Computed values

As2O8Zn3 in P21/c by r2SCAN shifted to the HSE06 gap → direct absorption onset at α = 1 μm⁻¹ 4.69 eV, computed absorption edge offset above E_g 0.53 eV, direct absorption onset at α = 10 μm⁻¹ 5.54 eV, α at 589 nm (direct transitions only) 0.00 per μm, maximum theoretical PV efficiency for a 0.5-micrometer-thick absorber (direct absorption only) 0.0 %
C14H11NO in P-1 by r2SCAN+rVV10 shifted to the HSE06 gap → direct absorption onset at α = 1 μm⁻¹ 4.01 eV, computed absorption edge offset above E_g 0.22 eV, direct absorption onset at α = 10 μm⁻¹ 4.11 eV, α at 589 nm (direct transitions only) 0.00 per μm, maximum theoretical PV efficiency for a 0.5-micrometer-thick absorber (direct absorption only) 0.1 %
C12H14O4Zn in Cc by r2SCAN+rVV10 shifted to the HSE06 gap → direct absorption onset at α = 1 μm⁻¹ 6.41 eV, computed absorption edge offset above E_g 0.05 eV, direct absorption onset at α = 10 μm⁻¹ 6.94 eV, α at 589 nm (direct transitions only) 0.00 per μm, maximum theoretical PV efficiency for a 0.5-micrometer-thick absorber (direct absorption only) 0.0 %
FrAgCu2Cl4 in I222 by r2SCAN+rVV10 shifted to the HSE06 gap → direct absorption onset at α = 1 μm⁻¹ 4.38 eV, computed absorption edge offset above E_g 0.82 eV, direct absorption onset at α = 10 μm⁻¹ 4.87 eV, α at 589 nm (direct transitions only) 0.00 per μm, maximum theoretical PV efficiency for a 0.5-micrometer-thick absorber (direct absorption only) 0.0 %